Computed values

Task: estimate the rev-vdW-DF2 result for an ordered monolayer of the thiol C11H24OS (R-SH → RS* + ½ H2, R = 11-hydroxyundecyl) on clean Ni(111) (remark: this kind of calculation missed its lab check).
Answer: SAM packing density with the lowest energy per adsorbate (3.85 vs 4.81 vs 5.5) 3.85 molecules/nm²

Q: What does rev-vdW-DF2 give for an ordered monolayer of the thiol C11H22S (R-SH → RS* + ½ H2, R = undec-10-enyl) on clean Al(111) (remark: this kind of calculation missed its lab check)?
A: The SAM packing density with the lowest energy per adsorbate (3.63 vs 4.15 vs 4.84) is 3.63 molecules/nm².

Task: estimate the rev-vdW-DF2 result for an ordered monolayer of the sulfonic acid C12H26O3S (R-SO3H → RSO3* + ½ H2, R = dodecyl) on clean Ir(111) (remark: this kind of calculation missed its lab check).
Answer: SAM packing density with the lowest energy per adsorbate (3.93 vs 4.49 vs 5.24) 3.93 molecules/nm²

Task: estimate the BEEF-vdW on rev-vdW-DF2 geometries result for an ordered monolayer of the phosphonic acid C11H23O3P (R-PO(OH)2 → RPO3H* + ½ H2, R = undec-10-enyl) on bare Cu(100) (remark: this kind of calculation missed its lab check; at one density or more, a proton has passed between the heads, so the equation gives their average form).
Answer: SAM packing density with the lowest energy per adsorbate (3.94 vs 4.51 vs 5.26) 4.51 molecules/nm²

Task: estimate the BEEF-vdW on rev-vdW-DF2 geometries result for an ordered monolayer of the phosphonic acid C6H2F5O3P (R-PO(OH)2 → RPO3H* + H*, R = pentafluorophenyl, H* on a surface anion) on unmodified HfO$_{2}$(001) in the monoclinic phase (remark: this kind of calculation missed its lab check; at one density or more, protons moved, so the layer isn't quite the equation's product; at one density or more, includes a rearrangement of the surface; at one density or more, the reference surface relaxed to a lower form).
Answer: SAM packing density with the lowest energy per adsorbate (1.9 vs 2.53 vs 3.79) 1.90 molecules/nm²

Q: What does BEEF-vdW on rev-vdW-DF2 geometries give for an ordered monolayer of the thiol C4H10S (R-SH → RS* + ½ H2, R = butyl) on bare TiC(100) surface (remark: this kind of calculation missed its lab check)?
A: The SAM packing density with the lowest energy per adsorbate (3.57 vs 4.29 vs 5.36) is 3.57 molecules/nm².

Task: estimate the r2SCAN+rVV10 on rev-vdW-DF2 geometries result for an ordered monolayer of the carboxylic acid C3H6O2 (R-COOH → RCOO* + H*, R = ethyl, H* on a surface anion) on bare wurtzite ZnO(10-10) (remark: this kind of calculation missed its lab check).
Answer: SAM packing density with the lowest energy per adsorbate (2.98 vs 3.98 vs 4.47) 2.98 molecules/nm²

Task: estimate the rev-vdW-DF2 result for an ordered monolayer of the phosphonic acid C6H7O3P (R-PO(OH)2 → RPO3H* + H*, R = phenyl, H* on a surface anion) on bare AlN(10$\bar{1}$0) surface (remark: this kind of calculation missed its lab check; at one density or more, protons moved, so the layer isn't quite the equation's product; at one density or more, the molecules pull a cation off the surface, and may etch it).
Answer: SAM packing density with the lowest energy per adsorbate (2.59 vs 3.24 vs 4.32) 3.24 molecules/nm²